Crystal & System & Method & Remark & NQCC C_Q for ¹⁷O [MHz] & η (EFG) \\
\hline
am-InGaZnO₄ & O atom (neighbours Zn at 2.02 Å (which has 4 O), In at 2.20 Å (6 O), In at 2.23 Å (5 O), In at 2.31 Å (6 O); 2.59 Å from the defect) at an O vacancy holding one H (charge -1; as H on metal; the missing O was bonded to 2 In and 2 Zn; nearest metals In at 2.0 Å, Zn at 2.0 Å, In at 2.5 Å, Zn at 2.8 Å and Ga at 3.6 Å) & HSE06 on r2SCAN geometries & such values missed their lab check; a learned potential made the glass; it may ionize in a larger cell; metals trap two of the electrons, and in HSE06 such forms are almost never as stable as charge +1 & 1.78 & 0.61 \\